We ran HSE06, on the structure from r2SCAN, of the electrons alone, at long wavelengths on CdSn3Ta2O9 [Cm] and found that its HSE06 birefringence is 0.102 and its n_HSE06 is 2.179. When thorianite (thorium oxide) is calculated with HSE06, on the structure from r2SCAN+rVV10, of the electrons alone, at long wavelengths, the HSE06 birefringence is 0.000 and the n_HSE06 is 2.067. In the lab, it shows a refractive index of 2.17 (at 589 nm).